Simulation summary

[r²SCAN] CaMgTl in P-62m, no. 189: ratio of the second-largest to the largest principal plasma energy = 0.46, α_sol (flat surface) = 36 %, light transmittance τv of a layer of thickness 10 nm under daylight illumination = 26 %, Q_LSP (−ε′/ε″) at 300 nm = 1.0126, power reflection coefficient at 300 nm = 58 %, variation of reflectance R with polarisation at 300 nm = 2 points
[r²SCAN] SrY2Si3O10 in P-1, no. 2: elastic shear modulus = 50 GPa, Young's modulus = 129 GPa
[HSE06, on the structure from r2SCAN+rVV10, of the electrons alone, at long wavelengths] Cu4HfTe4 in I-42m, no. 121: HSE06-calculated refractive-index anisotropy Δn = 0.020, refractive index n (HSE06) = 2.923
[DD-RSH-CAM with spin-orbit coupling] Ba2Hf7O16 in R-3, no. 148: calculated smallest vertical gap relative to the band gap Eg, both from DD-RSH-CAM = 0.23 eV